First-principles data

compound; space group; system; functional; remark; result
K4Na2AsBi; No. 187; sulfur substitutional on arsenic (S_As), site fraction 1/4; HSEsol; doubtful; total spin moment per cell 1 μ_B
YNbAsO; P4/nmm; neutral As vacancy, 32-atom cell; PBEsol+DMFT; -; "maximum PM-phase persistent d-shell moment 0.185 μ_B; maximum equal-time d-shell moment 1.746 μ_B"
Sc2Cu2Zn3; No. 12; -; r²SCAN+D3(BJ); -; formation enthalpy -0.33 eV atom⁻¹
Si6GeSn5; No. 8; neutral silicon-on-tin antisite (Si_Sn) (site 4 of 5), 36-atom host supercell; rev-vdW-DF2; -; N(E) within ~0.4 eV of E_F 0.123 states/eV per atom
Ti3ZnAl2; P4/mmm; (110) surface, 7.9 Å film; DFT-r2SCAN; -; "mean distance to the closest neighbouring atom 2.745 Å; z_max − z_min of the slab's atomic positions 5.933 Å; shortest interatomic distance d_min 2.690 Å"
Ti2PdSi2; No. 12; -; DFT-HSE06; -; N(E) within ~0.4 eV of E_F 0.434 states/eV per atom
Fe2Ni7(0001); No. 162; 12.0 Å thick layer; EAM (force field); -; surface formation energy 1.68 J/m2
InAl2BN4; No. 111; neutral lithium interstitial defect (Li_i), 64-atom supercell, referenced to the pure elements; rev-vdW-DF2; doubtful: it includes the strain energy of another functional's geometry; energy of formation 1.49 eV
ordered Ga0.125Al0.875Sb; No. 8; neutral antimony vacancy (V_Sb) (site 4 of 8), 32-atom supercell, referenced to the pure elements; DFT-r2SCAN; -; energy of formation 3.60 eV
Ta2Ni5(0 1 0); No. 72; 10.9 Å thick layer; DFT-HSE06; -; calculated energy band gap 0.00 eV
Ir2Si; No. 225; -; DFT-r2SCAN; -; volume per atom 14.7 Å3/atom
NbOCl2Br; No. 5; neutral niobium vacancy (V_Nb), 30-atom host supercell; vdW-DF-cx; -; "total spin moment per cell 1 μ_B; highest spin magnetic moment among all atomic sites 0.542 μ_B"
SmOF (samarium oxide fluoride); No. 62; (0 1 0) surface, 7.4 Å thick layer; DFT-PBEsol; -; work function φ 4.18 eV
TiPd4(0 0 1); No. 87; 5.8 Å thick layer; DFT (LDA); -; N(E) within ~0.2 eV of E_F 0.699 states/eV per atom
HfVSe3Te; No. 6; -; mTASK; -; "N(E) within ~0.4 eV of E_F 0.344 states/eV per atom; electron spin polarization in an energy window around E_F 54.75 %; highest spin magnetic moment among all atomic sites 1.998 μ_B"
Mo8P5; No. 6; -; DFT-r2SCAN; -; N(E) within ~0.4 eV of E_F 0.527 states/eV per atom